DFT results

amorphous phase of In-Ga-Zn-O with 2:1:1 cation stoichiometry, Ga atom (bonded to 5 O and 1 H; to 5 O without the defect; 1.89 Å from the defect) at interstitial H (charge -1; as H on metal; nearest metals In at 1.8 Å, Ga at 1.9 Å, Ga at 2.7 Å, Ga at 3.2 Å and In at 3.2 Å); HSE06 on r2SCAN geometries (remark: such values missed their lab check; a learned potential made the glass; the structure isn't a minimum in HSE06; usually not the lowest form at this charge; includes a lasting rearrangement of the glass); quadrupole interaction constant C_Q of the ⁷¹Ga nucleus 6.8 MHz